* amorphous indium gallium zinc oxide with an atomic ratio of In:Ga:Zn = 5:1:3, In atom (neighbours O at 2.11, 2.20, 2.22, 2.25 and 2.32 Å; H at 1.89 Å; nearest metal In at 3.12 Å; 1.89 Å from the defect) at an O vacancy holding two H (charge +2; as one H on metal and a hydroxyl; the missing O was bonded to 3 In and 1 Zn; nearest metals In at 2.0 Å, In at 2.5 Å, In at 2.6 Å, Zn at 2.6 Å and In at 3.6 Å): r2SCAN ΔSCF (remark: not checked against measurements; a learned potential made the glass; without the cell's charged background, about 0.2 eV higher per unit of positive charge) In 3d binding energy relative to the average for indium in the defect-free film 0.01 eV
* free-standing wurtzite (P6_3mc) AlN(0001) slab with 3 cation layers, 2×2 cell, with 3 × (F⁻ added on the positive face and H⁺ added on the negative face) per 33 Å² cell: r2SCAN+rVV10 (remark: not checked against measurements) average M–N_3c bond length on the negative polar face 1.81 Å, mean Bader charge on N atoms coordinated to 3 cations on the negatively poled surface -2.37 e, d_avg(NH–cation) for 3-fold coordination at the negative polar surface 1.90 Å, mean Bader charge of μ_3-NH on the face at the negative end of the polarization -1.63 e
* perovskite SrTiO3 supercell of 4 formula units with 2 O replaced by N and another 1 O removed, lowest arrangement found, stress-free, space group P1, pseudocubic axes a ≤ b ≤ c, single domain at 0 K and fixed strain: r2SCAN+rVV10 with PBEsol's Born charges and ε∞ (remark: this method missed its lab check; the cell is polar, so this may be a frozen ferroelectric's response; omits the quantum motion that keeps real SrTiO3 non-polar) differential permittivity along c averaged over fields from −1 to +1 MV/cm 78.0, electric polarisation induced by a 1 MV/cm field in the less polarisable sense of the c axis 5.55 μC/cm2, energy storage density at 1 MV/cm in the stiffer direction along the c axis 2.57 J/cm³, P_ind (1 MV/cm, c axis, softer polarity) 8.08 μC/cm2, U_stored (E = 1 MV/cm, E ∥ c, softer polarity) 4.04 J/cm³
* Ni3Si (space group Pm-3m, no. 221), F at a vacancy trap on the Ni sublattice: DFT-r2SCAN (remark: not checked against measurements) log10 of the vacancy concentration per host atom required to trap 50% of the F at 100 °C -31.8, log10 of the vacancy concentration per host atom required to trap 50% of the F at 400 °C -18.1, log10 of the vacancy concentration per host atom required to trap 50% of the F at 800 °C -11.8
* GaHI + I⁻ channel of DEA to gaseous GaHI2: ωB97M-V//ωB97X-D3(BJ) (remark: not checked against measurements) thermochemical threshold at 0 K 0.01 eV
* bare Cu(111), tetrakis(tert-butoxo)hafnium adsorbed on a full inhibitor layer of aniline (bound by aniline → C6H6N* + ½ H2; 5.4 per nm²), less one molecule per cell,, 1.48 nm² cell, gas at 10 Pa: transition-state theory on rev-vdW-DF2//r2SCAN+rVV10 (remark: not checked against measurements; with estimated vibrations) log10 θ_mol,eq (fractional, non-reactive) at 250 °C -10.9
* decomposition of surface-bound MoCl2 to surface-bound MoCl and Cl on Mo(110) with 5.3 coadsorbed C atoms per nm², 1.12 nm² cell: RPBE//rev-vdW-DF2 (remark: the layer has a lower arrangement that the search missed; the layer rearranges into a higher form than its reference, and a lower one may exist) ΔE_TS relative to the clean surface (gas-phase reference for both) -0.70 eV
* monoclinic Ga2O3, N_O–N_O center, charge -1, spin 1/2, on the O site with 3 Ga at a mean 1.87 Å and the O site with 3 Ga at a mean 1.87 Å, about C2h symmetry, nucleus: Ga with 1 N at 1.90 Å and 5 O at 1.97 to 2.15 Å, 1.9 Å from the atom with the most spin, mean of 2 alike: DFT-HSE06 (remark: this charge is never the stable one) nuclear quadrupole coupling constant (NQCC) of gallium-69 -35.5 MHz, electric field gradient asymmetry parameter 0.48, spin density integrated over the atom's Voronoi cell -0.001 electrons, atomic s spin population ρ_s (PAW sphere) -0.004 electrons, atomic p spin population ρ_p (PAW sphere) -0.003 electrons, atomic d spin population ρ_d (PAW sphere) 0.003 electrons